First-principles data

We ran r2SCAN+rVV10 on the etch step *OH + *OH → *O + H2O(g) (H2O forming from OH and a neighbouring OH; once the site has reacted with 2 HCl) on bare (110)-oriented rutile SnO₂ surface (lateral cell size: 1.29 nm²) (remark: sensitive to the slab's thickness; the initial surface may have a lower form) and found that its E_HOMO (slab, before reaction, vs. vacuum) is -7.85 eV and its lowest unoccupied orbital energy of the initial slab on the absolute vacuum scale is -6.40 eV. When an Os-on-C substitution in titanium carbosilicide (space group P6₃/mmc) is calculated with PBEsol on r2SCAN geometries (remark: not checked against measurements), the defect formation energy of dissolved Os, carbon chemical potential from diamond, Os from its bulk is 6.64 eV. We ran HSE06 hybrid DFT on interstitial H near the interface between nitrided SiO₂ and the (112̄0) face of 4H-SiC (2.3 Å inside a-SiO₂ from interface 1, coordinated by 1 N (q = +1) or 1 Si (q = -1)) (remark: one site in one model; this method missed its lab check) and found that its Fermi-contact term A_iso for H-1, atom of highest spin density, q = 0 is 1473.9 MHz. We ran r2SCAN on r2SCAN+rVV10 geometries on a surface Mo atom (bonded to O and 10 Mo, and to Cl of the adsorbate; 1.1 Å below the adsorbate-free surface's top heavy atom; one of 3 alike) beside intact adsorbed WCl5 on Mo(110) slab with a p(2×1) array of O adatoms in threefold-coordinated hollows (½ monolayer) (adsorbed at an areal density of 0.89/nm²) (remark: partly dissociated, with a bond stretched by over 18%; at best metastable, as a reacted form is lower; may include a change of magnetic state) and found that its net Bader charge of the core-ionized molybdenum atom, core-hole charge included is 0.02 e. When interfacial diffusion of N at the Cu(111)/α-quartz SiO₂(0001) coincidence interface with O termination (surface cell ratio 4:1, misorientation 0°, ε1 = 2.8% and ε2 = 2.8% in SiO₂) is calculated with RPBE (remark: the same calculation in r2SCAN missed its lab check; an idealized interface), the ΔE_sub of N relative to the most stable N state there is 0.00 eV. We ran HSE06 on r2SCAN geometries on an O atom (bonded to 2 In and 1 Ga; 2.74 Å from the defect) at an O vacancy holding two H (charge 0; as two H on metals; the missing O was bonded to 2 Ga and 1 Zn; nearest metals Ga at 1.8 Å, Ga at 1.9 Å, Zn at 2.5 Å, Ga at 2.6 Å and Zn at 3.2 Å) in amorphous In-Ga-Zn oxide (In:Ga:Zn = 1:3:6) (remark: such values missed their lab check; a learned potential made the glass) and found that its C_Q(¹⁷O) is 4.10 MHz. When Fe migration by the vacancy mechanism in WC (space group P-6m2) (on W's site, paired with a vacancy of W) is calculated with r2SCAN meta-GGA, the Q_Bader(Fe), lowest-energy state is 0.85 e, the magnetic moment of Fe in the lowest-energy state is 2.14 μB, the defect relaxation volume in the ground state is -5.2 Å³, the minimum Fe-C distance in the ground state is 2.14 Å and the minimum Fe-W distance in the ground state is 2.78 Å. When CH₃C(O)CHC(CH₂)O* + O* → CH₂C(O)CHC(CH₂)O* + OH* on Ir(100) is calculated with r2SCAN+rVV10//rev-vdW-DF2 (remark: the same calculation in rev-vdW-DF2 missed its lab check), the activation energy relative to the separately adsorbed reactants is 0.98 eV.